DFT results

rock salt ZnTe / r²SCAN+SOC / DOS near E_F (about ±0.2 eV): 0.494 states/eV per atom
HfTa3C4 [Cmmm] / HISS / Debye temperature from elastic constants: 615.7 K